{"compound": "bare (100) face of MgO", "system": "surface Mg atom (bonded to 5 O, and to Cl of the adsorbate; 0.1 Å above the adsorbate-free surface's top heavy atom) beside the adsorbed product of the step TiCl4 → TiCl3* + Cl*, at a coverage of 0.71/nm²", "method": "PBEsol ΔSCF on r2SCAN+rVV10 geometries", "remark": "its lab check passed, but had no case like this; its calibration, in a metal, may not carry over; the product may have lower forms", "EB(Mg 2p3/2) (adsorbate-free surface E_vac = 0, calibrated to one experimental line) [eV]": 53.77}